Computed values

We ran r²SCAN+SOC on rhombohedral Y2MgNiO6 (No. 148) and found that its valence-band spin splitting is 0.00 meV, its valence-band spin-splitting constant is 0.00 eV Å, its conduction-band spin splitting is 0.00 meV and its spin-splitting strength α in the conduction band is 0.00 eV Å.

When orthorhombic Rb2MoO2F4 (No. 40) is calculated with r²SCAN+SOC, the valence-band spin splitting is 0.00 meV and the conduction-band spin splitting is 3 meV.

We ran r²SCAN+SOC on La2Ti3O9 (P21) and found that its valence-band spin splitting is 3 meV and its conduction-band spin splitting is 0.00 meV.

We ran r²SCAN+SOC on triclinic C2H6BiN9OS (No. 2) and found that its valence-band spin splitting is 0.00 meV, its valence-band spin-splitting constant is 0.00 eV Å, its conduction-band spin splitting is 0.00 meV and its spin-splitting strength α in the conduction band is 0.00 eV Å.

When tetragonal YTeF (No. 129) is calculated with r²SCAN+SOC, the valence-band spin splitting is 0.00 meV, the valence-band spin-splitting constant is 0.00 eV Å, the conduction-band spin splitting is 0.00 meV and the spin-splitting strength α in the conduction band is 0.00 eV Å.

When C3H5N3O5Sr (Ima2) is calculated with r²SCAN+SOC, the valence-band spin splitting is 1 meV and the conduction-band spin splitting is 0.00 meV.

We ran r²SCAN+SOC on monoclinic Li3ScRh2O6 (No. 12) and found that its valence-band spin splitting is 0.00 meV, its valence-band spin-splitting constant is 0.00 eV Å, its conduction-band spin splitting is 0.00 meV and its spin-splitting strength α in the conduction band is 0.00 eV Å.

We ran r²SCAN+SOC on AgRuO4F (C2/m) and found that its valence-band spin splitting is 0.00 meV, its valence-band spin-splitting constant is 0.00 eV Å, its conduction-band spin splitting is 0.00 meV and its spin-splitting strength α in the conduction band is 0.00 eV Å.

When orthorhombic SrPtO3 (No. 62) is calculated with r²SCAN+SOC, the valence-band spin splitting is 0.00 meV, the valence-band spin-splitting constant is 0.00 eV Å, the conduction-band spin splitting is 0.00 meV and the spin-splitting strength α in the conduction band is 0.00 eV Å.

We ran r²SCAN+SOC on orthorhombic palladium(IV) oxide (No. 64) and found that its valence-band spin splitting is 0.00 meV, its valence-band spin-splitting constant is 0.00 eV Å, its conduction-band spin splitting is 0.00 meV and its spin-splitting strength α in the conduction band is 0.00 eV Å.

When monoclinic TlAgO(SeO4) (No. 15) is calculated with r²SCAN+SOC, the valence-band spin splitting is 0.00 meV, the valence-band spin-splitting constant is 0.00 eV Å, the conduction-band spin splitting is 0.00 meV and the spin-splitting strength α in the conduction band is 0.00 eV Å.

We ran r²SCAN+SOC on trigonal ordered W0.5Mo0.5TeSe (No. 156) and found that its valence-band spin splitting is 0.00 meV and its conduction-band spin splitting is 66 meV.

When tetragonal Cs2SnBrCl3 (No. 107) is calculated with r²SCAN+SOC, the valence-band spin splitting is 0.00 meV and the conduction-band spin splitting is 0.00 meV.

When Cu2ScAlO4 (P-3m1) is calculated with r²SCAN+SOC, the valence-band spin splitting is 0.00 meV, the valence-band spin-splitting constant is 0.00 eV Å, the conduction-band spin splitting is 0.00 meV and the spin-splitting strength α in the conduction band is 0.00 eV Å.

We ran r²SCAN+SOC on TeF4 (P212121) and found that its valence-band spin splitting is 10 meV, its conduction-band spin splitting is 48 meV and its spin-splitting strength α in the conduction band is 0.25 eV Å.

We ran r²SCAN+SOC on Tl2S3 (Cmc21) and found that its valence-band spin splitting is 3 meV, its conduction-band spin splitting is 0.00 meV and its spin-splitting strength α in the conduction band is 0.17 eV Å.

When Yb(H2SO4)2(HSO4)2 (P-1) is calculated with r²SCAN+SOC, the valence-band spin splitting is 0.00 meV, the valence-band spin-splitting constant is 0.00 eV Å, the conduction-band spin splitting is 0.00 meV and the spin-splitting strength α in the conduction band is 0.00 eV Å.

We ran r²SCAN+SOC on monoclinic TlIn3S5 (No. 12) and found that its valence-band spin splitting is 0.00 meV, its valence-band spin-splitting constant is 0.00 eV Å, its conduction-band spin splitting is 0.00 meV and its spin-splitting strength α in the conduction band is 0.00 eV Å.

We ran r²SCAN+SOC on orthorhombic Ba2ZnAlF9 (No. 62) and found that its valence-band spin splitting is 0.00 meV, its valence-band spin-splitting constant is 0.00 eV Å, its conduction-band spin splitting is 0.00 meV and its spin-splitting strength α in the conduction band is 0.00 eV Å.

When C13H14BrN3O2 (P-1) is calculated with r²SCAN+SOC, the valence-band spin splitting is 0.00 meV, the valence-band spin-splitting constant is 0.00 eV Å, the conduction-band spin splitting is 0.00 meV and the spin-splitting strength α in the conduction band is 0.00 eV Å.

When monoclinic C12H16N2O6S2 (No. 14) is calculated with r²SCAN+SOC, the valence-band spin splitting is 0.00 meV, the valence-band spin-splitting constant is 0.00 eV Å, the conduction-band spin splitting is 0.00 meV and the spin-splitting strength α in the conduction band is 0.00 eV Å.

When monoclinic PdC10N2H10Cl4 (No. 12) is calculated with r²SCAN+SOC, the valence-band spin splitting is 0.00 meV, the valence-band spin-splitting constant is 0.00 eV Å, the conduction-band spin splitting is 0.00 meV and the spin-splitting strength α in the conduction band is 0.00 eV Å.

When triclinic C14H18Cl2N2O2 (No. 2) is calculated with r²SCAN+SOC, the valence-band spin splitting is 0.00 meV, the valence-band spin-splitting constant is 0.00 eV Å, the conduction-band spin splitting is 0.00 meV and the spin-splitting strength α in the conduction band is 0.00 eV Å.

We ran r²SCAN+SOC on triclinic C8H18N2O4 (No. 2) and found that its valence-band spin splitting is 0.00 meV, its valence-band spin-splitting constant is 0.00 eV Å, its conduction-band spin splitting is 0.00 meV and its spin-splitting strength α in the conduction band is 0.00 eV Å.

When rhombohedral SrMgTe2 (No. 166) is calculated with r²SCAN+SOC, the valence-band spin splitting is 0.00 meV, the valence-band spin-splitting constant is 0.00 eV Å, the conduction-band spin splitting is 0.00 meV and the spin-splitting strength α in the conduction band is 0.00 eV Å.

When rhombohedral Ag3TeSe3Cl (No. 160) is calculated with r²SCAN+SOC, the valence-band spin splitting is 0.00 meV, the valence-band spin-splitting constant is 0.06 eV Å, the conduction-band spin splitting is 50 meV and the spin-splitting strength α in the conduction band is 0.77 eV Å.

We ran r²SCAN+SOC on monoclinic C6H4CsNO3 (No. 14) and found that its valence-band spin splitting is 0.00 meV, its valence-band spin-splitting constant is 0.00 eV Å, its conduction-band spin splitting is 0.00 meV and its spin-splitting strength α in the conduction band is 0.00 eV Å.

When monazite-type calcium selenate is calculated with r²SCAN+SOC, the valence-band spin splitting is 0.00 meV, the valence-band spin-splitting constant is 0.00 eV Å, the conduction-band spin splitting is 0.00 meV and the spin-splitting strength α in the conduction band is 0.00 eV Å.

When triclinic KHSe3 (No. 2) is calculated with r²SCAN+SOC, the valence-band spin splitting is 0.00 meV, the valence-band spin-splitting constant is 0.00 eV Å, the conduction-band spin splitting is 0.00 meV and the spin-splitting strength α in the conduction band is 0.00 eV Å.

When monoclinic CsZrBS4 (No. 11) is calculated with r²SCAN+SOC, the valence-band spin splitting is 0.00 meV, the valence-band spin-splitting constant is 0.00 eV Å, the conduction-band spin splitting is 0.00 meV and the spin-splitting strength α in the conduction band is 0.00 eV Å.

We ran r²SCAN+SOC on monoclinic Na2MoTe4O12 (No. 15) and found that its valence-band spin splitting is 0.00 meV, its valence-band spin-splitting constant is 0.00 eV Å, its conduction-band spin splitting is 0.00 meV and its spin-splitting strength α in the conduction band is 0.00 eV Å.

When C16H6S6 (C2/c) is calculated with r²SCAN+SOC, the valence-band spin splitting is 0.00 meV, the valence-band spin-splitting constant is 0.00 eV Å, the conduction-band spin splitting is 0.00 meV and the spin-splitting strength α in the conduction band is 0.00 eV Å.